Calculated properties

With DFT-r2SCAN, we obtain for a Ga atom (bonded to 4 O; 3.75 Å from the defect) at an O vacancy (charge +2; the missing O was bonded to 1 In and 3 Zn; nearest metals Zn at 2.2 Å, In at 2.2 Å, Zn at 2.4 Å, Zn at 2.5 Å and Zn at 3.3 Å) in amorphous InGaZnO4 (remark: such values missed their lab check; a learned potential made the glass) a ⁷¹Ga quadrupolar coupling constant C_Q of -7.6 MHz and a quadrupole asymmetry parameter η of 0.84.